formula, system, method, remark, effective CN of Pb atoms, largest lead shift from the ideal position [angstrom], largest oxygen shift from the ideal position [angstrom], largest fluorine shift from the ideal position [angstrom]
"(Pb, F) co-doped rutile TiO2 with 1 Pb replacing Ti and 2 F replacing O in 16 formula units", "lowest arrangement found, stress-free, space group C2", r²SCAN+rVV10, not checked against measurements; the rutile cell can't hold a distortion that may lower it, 6, 0.07, 0.39, 0.13